DFT results

## amorphous Ga-Zn-O with Ga:Zn = 5:1, Ga atom (neighbours O at 1.80, 1.83 and 1.89 Å; nearest metal Ga at 2.74 Å; 1.8 Å from the defect) with the most spin in its sphere at an O vacancy holding one H (charge 0; as H on metal; the missing O was bonded to 3 Ga; nearest metals Ga at 1.6 Å, Ga at 1.8 Å, Ga at 2.0 Å, Ga at 3.5 Å and Ga at 3.5 Å)
LAK on r2SCAN geometries results
remark: not checked against measurements; a learned potential made the glass; the structure isn't a minimum in HSE06; the isotropic part lacks core polarization; this form is never the stable one in HSE06
isotropic ⁶⁹Ga hyperfine coupling: 1515 MHz
principal ⁶⁹Ga hyperfine value (smallest in size): 1439 MHz
principal ⁶⁹Ga hyperfine value (middle in size): 1443 MHz
principal ⁶⁹Ga hyperfine value (largest in size): 1662 MHz

## glassy Ga2O3, Ga atom (neighbours O at 1.85, 1.86, 1.87 and 1.96 Å; nearest metal Ga at 3.03 Å; 2.27 Å from the defect) at an O vacancy (charge +1; the missing O was bonded to 3 Ga; nearest metals Ga at 1.7 Å, Ga at 2.3 Å, Ga at 3.1 Å, Ga at 3.3 Å and Ga at 3.6 Å)
r²SCAN results
remark: not checked against measurements; a learned potential made the glass; this method's Ga and In couplings were 30 to 70% too small in two measured radicals; the isotropic part lacks core polarization; this form is never the stable one in HSE06
isotropic ⁶⁹Ga hyperfine coupling: -13.1 MHz
principal ⁶⁹Ga hyperfine value (smallest in size): -2.7 MHz
principal ⁶⁹Ga hyperfine value (middle in size): -17.1 MHz
principal ⁶⁹Ga hyperfine value (largest in size): -19.4 MHz